First-principles data

Calculations on Al0.5Ga0.5P0.5625Sb0.4375/Ge on Cd0.625Mg0.375S(110) with HSE06 + spin-orbit coupling yield a valence band lineup (Al0.5Ga0.5P0.5625Sb0.4375 measured from Ge) of -0.712 eV, a calculated E_g(Al0.5Ga0.5P0.5625Sb0.4375) of 1.47 eV and a calculated E_g(Ge) of 0.239 eV. Calculations on the SrSnO3–LaScO3 heterointerface, (001) orientation, at the in-plane lattice constant of LaScO3 with a dielectric-dependent hybrid + spin-orbit coupling yield a valence band lineup (SrSnO3 measured from LaScO3) of -0.590 eV, a calculated E_g(SrSnO3) of 4.25 eV and a calculated E_g(LaScO3) of 6.17 eV. Calculations on the AlGaN (Al fraction 0.9375)–In0.3125Al0.1875Ga0.5N heterointerface, (0001) orientation, at the in-plane lattice constant of GaN with HSE06 + spin-orbit coupling (remark: this method failed a lab check: barrier for holes) yield a valence band lineup (Al0.9375Ga0.0625N measured from In0.3125Al0.1875Ga0.5N) of -0.747 eV. With a dielectric-dependent hybrid + spin-orbit coupling, we obtain for SrTiO3/CaTiO3 on NaNbO3(001) a valence band lineup (SrTiO3 measured from CaTiO3) of 0.188 eV, a calculated E_g(SrTiO3) of 3.48 eV and a calculated E_g(CaTiO3) of 3.87 eV. With a dielectric-dependent hybrid + spin-orbit coupling, we obtain for the BiScO3–BiYO3 heterointerface, (001) orientation, at the in-plane lattice constant of LaInO3 a valence band lineup (BiScO3 measured from BiYO3) of -0.343 eV, a calculated E_g(BiScO3) of 3.42 eV and a calculated E_g(BiYO3) of 3.60 eV. With HSE06 + spin-orbit coupling, we obtain for Hg0.1875Mg0.8125S/In0.4375Al0.5625P on Ge(110) a valence band lineup (Hg0.1875Mg0.8125S measured from In0.4375Al0.5625P) of -1.19 eV, a calculated E_g(Hg0.1875Mg0.8125S) of 3.20 eV and a calculated E_g(In0.4375Al0.5625P) of 2.20 eV. Calculations on ZnO/Mg0.25Cd0.125Zn0.625O on GaN(0001) with HSE06 + spin-orbit coupling (remark: this method failed a lab check: barrier for holes) yield a valence band lineup (ZnO measured from Mg0.25Cd0.125Zn0.625O) of 0.231 eV. In experiments on the interface of Ge with GaP, the valence band offset is 0.8 eV (in size, photoemission). Calculations on GaP/Ge on GaAs0.5P0.5(110) with HSE06 + spin-orbit coupling yield a valence band lineup (GaP measured from Ge) of -1.13 eV, a calculated E_g(GaP) of 2.10 eV and a calculated E_g(Ge) of 0.556 eV. Calculations on the β-(Al0.625Ga0.375)2O3–β-Ga2O3 heterointerface, (010) orientation, at the in-plane lattice constant of β-AlIn0.25Ga0.75O3 with a dielectric-dependent hybrid + spin-orbit coupling (remark: this method failed a lab check: barrier for holes) yield a valence band lineup (β-(Al0.625Ga0.375)2O3 measured from β-Ga2O3) of -0.0760 eV. Calculations on the β-Al0.25In0.25Ga1.5O3–β-Ga2O3 heterointerface, (001) orientation, at the in-plane lattice constant of β-Al0.25In0.25Ga1.5O3 with a dielectric-dependent hybrid + spin-orbit coupling (remark: this method failed a lab check: barrier for holes) yield a valence band lineup (β-Al0.25In0.25Ga1.5O3 measured from β-Ga2O3) of 0.00568 eV. Calculations on the Ba0.5Pb0.5TiO3–Sr0.5Pb0.5Zr0.25Sn0.75O3 heterointerface, (001) orientation, at the in-plane lattice constant of Sr0.5Pb0.5Zr0.25Sn0.75O3 with a dielectric-dependent hybrid + spin-orbit coupling yield a valence band lineup (Ba0.5Pb0.5TiO3 measured from Sr0.5Pb0.5Zr0.25Sn0.75O3) of 0.176 eV, a calculated E_g(Ba0.5Pb0.5TiO3) of 2.65 eV and a calculated E_g(Sr0.5Pb0.5Zr0.25Sn0.75O3) of 4.33 eV. Calculations on the GaN–InGaN (In fraction 0.0625) heterointerface, (10−10) orientation, at the in-plane lattice constant of In0.0625Ga0.9375N with HSE06 + spin-orbit coupling (remark: this method failed a lab check: barrier for holes) yield a valence band lineup (GaN measured from In0.0625Ga0.9375N) of -0.0131 eV.